Within DFT-HSE06, ZrSnO3 [I4/m, tetragonal] is found to have a calculated Eg^dir of 2.51 eV.
Within DFT-r2SCAN, LuNi5 [P6/mmm, hexagonal] is found to have a formation energy per atom of -0.30 eV atom⁻¹.
Within DFT-r2SCAN, LaIrSiN [P4/nmm, tetragonal] is found to have a ρ of 9.35 g cm⁻³, an energy relative to the most stable decomposition products of -86 meV/atom, a cohesive energy of 6.54 eV atom⁻¹ and an electronic DOS g(EF) of 0.26 per eV per atom.
GdCrB4 [Pbam, orthorhombic] was studied in DFT-r2SCAN, where its V/N equals 10.0 Å^3/atom.
TaNi15Sb4 [P4/mmm] was studied in DFT-r2SCAN, where its formation energy per atom equals -0.13 eV atom⁻¹.
Hf2TiN [R-3m] was studied in DFT-r2SCAN, where its modulus of rigidity (G) equals 84 GPa and its Young modulus equals 211 GPa.
Within DFT-r2SCAN, boron dissolved at low concentration in Ti3GeN2 [P63/mmc, hexagonal] is found to have a solution energy of B on the N site of -0.07 eV, an E_sol(B_N) at the solubility limit of 0.90 eV and a volume change per B atom substituting for N of 4.5 Å³.
The (112) surface of Ti2Ta3Mo4 [I4/mmm, tetragonal] was studied in DFT-r2SCAN, where its surface energy equals 2.65 J/m^2.
Within DFT-r2SCAN, the (010) surface of Cu2CdGeTe2S2 [Pmn21, orthorhombic] is found to have a surface energy of 0.16 J/m^2.
KTb2CuS4 [Cmcm, orthorhombic] was studied in r²SCAN+rVV10 (remark: 4f moments left out), where its total magnetic moment per atom equals 0.00 Bohr magnetons per atom.
Within r²SCAN+rVV10, LaTiSb3 [Pbcm, orthorhombic] is found to have a B0 of 70 GPa.
The (0001) surface of molybdenum sulfoselenide (MoSeS) [P-3m1, trigonal] was studied in r²SCAN+rVV10, where its surface energy equals 0.19 J/m^2.
CoNiSi [Pnma, orthorhombic] (no spin) was studied in DFT-r2SCAN, where its formation energy per atom equals -0.39 eV atom⁻¹.
TlGe3SbTe5 [R3m] was studied in DFT-HSE06, where its calculated Eg equals 0.68 eV.
HfNi3 [R-3m] was studied in r²SCAN+rVV10, where its V/N equals 12.4 Å^3/atom.
Within the study of a defect (r²SCAN, against HSE06's band edges), As_i in In4Sn3O12 [P-1, triclinic] is found to have a defect formation energy for a midgap Fermi level, minimized over the allowed atomic chemical potentials of -2.13 eV and an interstitial formation energy at mid-gap (elemental reference) of -2.13 eV.